Calculated properties

| crystal | space group | case | theory | remark | result |
|---|---|---|---|---|---|
| Nb4Pt3Rh | P4/mmm, no. 123 | - | GGA-PBEsol | - | volume 16 Å³ per atom |
| tetragonal CuZr2 | - | (110)-oriented surface, 6.8 Å thick layer | EAM (force field) | - | surface energy 1.3 J/m² |
| BNi | C2/c, no. 15 | - | r²SCAN | - | density of states within about 0.4 eV of the Fermi level 0.456 states/eV per atom |
| Mg3La2Pd2 | C2/m | (100) surface, 9.6 Å film | mBEEF | - | density of states within about 0.2 eV of the Fermi level 0.720 states/eV per atom |
| Cu2SnTe3 | Imm2, no. 44 | (010)-oriented surface, 19.3 Å thick layer | GGA-PBEsol | - | density of states within about 0.2 eV of the Fermi level 0.114 states/eV per atom |
| MnSnTe4Tl2 | I-42m, no. 121 | (100)-oriented surface, 8.4 Å thick layer | HSE | not the ground state | surface energy 0.1 J/m² |
| C6Ta3Ti2W | P-1, no. 2 | neutral C vacancy (VC) (next to 3 Ta and 3 Ti), 24-atom supercell, referenced to the pure elements | GGA-PBEsol | - | formation energy 0.8 eV |
| Rh5Ti6V | Cmmm, no. 65 | - | GGA-PBEsol | without LO-TO splitting | highest zone-center phonon frequency 322 cm⁻¹ |
| MgSc2Sn2 | P4/mbm, no. 127 | - | SCAN+rVV10 | - | density of states within about 0.4 eV of the Fermi level 0.481 states/eV per atom |
| NbSe2 | P6_3/mmc, no. 194 | substitutional In impurity at the Nb site (InNb) (site 2 of 2), 1-in-12 replacement | rVV10 | - | density of states within about 0.4 eV of the Fermi level 0.630 states/eV per atom |
| AuMnPd2 | P4/mmm, no. 123 | neutral Pd vacancy (VPd), 32-atom supercell, referenced to the pure elements | r2SCAN+rVV10 | doubtful: it includes the strain energy of another functional's geometry | formation energy 1.6 eV |
| HfPt3S8 | C2/m, no. 12 | two-dimensional crystal, number of layers: 1 | r2SCAN+D3(BJ) | - | formation energy -0.7 eV per atom |